First-principles data

Within SevenNet-l3i5 (machine-learned potential), BaCaRuO4 [I4mm] is found to have an average volume per atom of 14.5 Å³/atom.

Within PBEsol, orthorhombic Cs2SnGeBrCl5 [#47] (remark: doubtful: the gap is so narrow that the bands may be inverted) is found to have an electron effective mass m* of 0.09 m₀.

Neutral titanium on the tantalum site (Ti_Ta) in cubic tantalum titanium carbide Ta3TiC4 [#221] (32-atom cell) was studied in PBE (remark: doubtful), where its density of states N(E) averaged over approximately E_F ± 0.4 eV equals 0.318 states/eV per atom.

A 2D slab of monoclinic Sn4SSe2Te [#6] (2 layers) was studied in RPBE (remark: doubtful), where its E_vac − E_CBM equals 3.73 eV.

Within PBE+D4, rhombohedral Al2PAs(11-20) [#160] (5.9 Å film) is found to have a computed direct band gap of 0.341 eV.

The (110) surface of 3C-SiC [F-43m] (9.3 Å film, hydrogen-capped) was studied in optB88-vdW, where its valence band maximum below the vacuum level equals 5.35 eV.

A (11-20) slab of manganese antimonide MnSb (about 8 Å thick) was studied in r2SCAN, where its density of states N(E) averaged over approximately E_F ± 0.2 eV equals 0.445 states/eV per atom, its spin polarization near E_F equals 10.14 % and its largest local spin magnetic moment μ_spin equals 3.778 Bohr magnetons.

Within HSE06, monoclinic chromium tantalum nitride CrTaN2 [#8] (remark: not the ground state) is found to have a largest local spin magnetic moment μ_spin of 2.706 Bohr magnetons.

Within optB88-vdW, antifluorite Mg2Sn [#225] (remark: doubtful) is found to have a density of states N(E) averaged over approximately E_F ± 0.2 eV of 0.076 states/eV per atom.

A (110) slab of silver selenide AgSe (about 10 Å thick) was studied in PBE, where its density of states N(E) averaged over approximately E_F ± 0.2 eV equals 0.928 states/eV per atom.

Within PBEsol, tetragonal cobalt sulfide Co9S8 [#139] is found to have an a-axis length of 6.819 angstrom and a lattice constant c of 9.645 angstrom.

normal spinel Mg2SnO4 was studied in PBEsol, where its theoretical density equals 4.865 g/cc, its average nearest-neighbor distance equals 2.006 angstrom, its a-axis length equals 8.580 angstrom and its average distance between Sn and its 4 nearest neighbours equals 1.976 angstrom. Experiment gives it a density of 4.74 g/cm³ and a = 8.6 Å (H1_1 (spinel type), diffraction).

Within PBEsol, trigonal CdAs2O6(11-20) [#162] (4.9 Å film) is found to have a valence band maximum below the vacuum level of 7.73 eV.

The (010) surface of TaW2CN2 [Amm2] (8.8 Å film) was studied in r2SCAN+rVV10 (remark: doubtful: it includes the strain energy of another functional's geometry), where its surface energy γ equals 3.04 J/m^2.

Within PET-OMat-S+D3(BJ) (machine-learned potential), Hg4TeSe3 [P-43m] is found to have an average volume per atom of 30.9 Å³/atom.

Within vdW-DF-C09, monoclinic W-Mo compound W5Mo2(110) [#12] (8.6 Å film) (remark: doubtful: it includes the strain energy of another functional's geometry) is found to have a surface energy γ of 4.08 J/m^2.

monoclinic In6P2As3Sb [#8] was studied in GFN1-xTB (tight binding), where its Hill shear modulus equals 15.77 GPa, its E_VRH equals 43.26 GPa, its highest Gamma-point phonon wavenumber of the calculated cell equals 325.8 cm⁻¹, its VRH Poisson's ratio equals 0.371, its empirically estimated Vickers hardness equals 2.381 GPa and its v_L (polycrystal) equals 3.795 km s⁻¹.

orthorhombic tantalum tungsten silicide Ta2WSi6(001) [#21] (6.5 Å film) was studied in AM05 (remark: doubtful: it includes the strain energy of another functional's geometry), where its surface energy γ equals 2.62 J/m^2.

Within PW91, a 2D slab of Zr2N2ClBr (remark: doubtful) is found to have an E_vac − E_CBM of 4.95 eV.

Within PBE+D3(BJ), SiSSe [P3m1] is found to have an a-axis length of 3.371 angstrom and a lattice constant c of 5.875 angstrom.

anosovite-type Ta3N5(001) (5.2 Å film) was studied in PBE, where its average nearest-neighbor distance equals 1.942 angstrom, its film thickness measured between the outermost atomic centers equals 4.187 angstrom and its minimum distance between any two atoms equals 1.886 angstrom.

Within PBEsol+D3(BJ), trigonal magnesium mercury sulfide MgHg2S3(11-20) [#156] (6.2 Å film) is found to have an E_vac − E_CBM of 4.36 eV.

orthorhombic Al5P2As2Sb [#44] was studied in LDA, where its computed direct band gap equals 1.038 eV.

Within r2SCAN, orthorhombic titanium cobalt nickel silicide Ti3Co2NiSi3(110) [#38] (3.5 Å film) is found to have a density of states N(E) averaged over approximately E_F ± 0.2 eV of 0.690 states/eV per atom.

A neutral titanium vacancy (V_Ti) in tetragonal titanium nitride TiN [#139] (under +0.75% of biaxial strain in the (001) plane, 54-atom cell) was studied in r2SCAN (remark: doubtful), where its density of states N(E) averaged over approximately E_F ± 0.4 eV equals 0.362 states/eV per atom.

Within r2SCAN, Sn substituting for Sb (next to 6 Te) in a sheet of GeSb2SeTe3 (12.5% Sn) (remark: doubtful) is found to have a work function of 4.55 eV.

A 2D slab of monoclinic hafnium titanium selenide Hf4TiSe10 [#12] (2 layers) was studied in r2SCAN+D3(BJ), where its valence band maximum below the vacuum level equals 5.75 eV.

Within PBE, MoSi [P-6m2] is found to have a density of states N(E) averaged over approximately E_F ± 0.4 eV of 0.418 states/eV per atom.

Within PBE+D3(BJ), a neutral oxygen vacancy (V_O) in monoclinic Sb2OTe2 [#12] (30-atom cell) is found to have an average displacement of first-nearest-neighbor atoms away from the defect site of 0.052 angstrom and a displacement d_max of the most displaced host atom of 0.166 angstrom.

monoclinic Zn2Cd2S3Se [#8] was studied in GLLB-SC, where its hole conductivity effective mass (directional harmonic mean) equals 0.442 m₀.

Within PET-OMat-S (machine-learned potential), Cd2Sn2As3P [C2] is found to have an average volume per atom of 28.7 Å³/atom.

Within LDA, MgCd2Hg2S2Te3 [Cm] is found to have a theoretical density of 6.341 g/cc, an average nearest-neighbor distance of 2.596 angstrom, an a-axis length of 22.61 angstrom, a b lattice parameter of 4.352 angstrom, a lattice constant c of 6.053 angstrom and a lattice parameter β (conventional cell) of 105.2 deg.